DFT results

compound  symmetry  case  method  result  measured
Si3Ge2Sn  P3m1  -  GFN1-xTB (tight binding)  elastic modulus C44 27.88 GPa; ν_H 0.302; H_V (empirical estimate) 4.987 GPa; polycrystalline longitudinal sound velocity 5.397 km/s; aggregate shear-wave velocity V_S 2.874 km/s; elastic Debye temperature θ_D 330.9 K  -
V2TaSn  Cmcm  -1.5% biaxial strain in the (001) plane  PBEsol  lowest ω_opt(Γ) (< 0 if imaginary) 86.95 cm^-1  -
BeCd3Te4  I-42m  -  PBEsol  shear modulus (VRH average) 18.23 GPa; Hill-averaged Young's modulus 48.27 GPa; elastic modulus C11 61.79 GPa; elastic modulus C12 37.82 GPa; elastic modulus C13 37.74 GPa  -
V2MnFeRu4  I4/mmm  -  r2SCAN+rVV10  net spin moment 1.0 μB/atom  -
CsHF  C2/m  -  HSE06  calculated lowest direct band-gap energy E_dir 7.405 eV  -
KAgO2  C2/c  ε_biax = +1% in the (001) plane  HSE06  calculated energy gap 2.9 eV  -
Mg3N2  P63/mmc  -  r2SCAN+D3(BJ)  average volume per atom 12 Å³/atom  -
BaTiO3  R-3  -  PBEsol  lowest ω_opt(Γ) (< 0 if imaginary) 109.9 cm^-1; average ε_∞ 4.956; polarization-averaged long-wavelength refractive index 2.226; linear birefringence (e-ray index minus o-ray index) -0.149  BaTiO3 (P4mm): electronic permittivity = 5.4, size of the birefringence = 0.064 (single crystal, at 600 nm); BaTiO3 (cubic): refractive index = 2.42 (at 633 nm, above Curie temperature)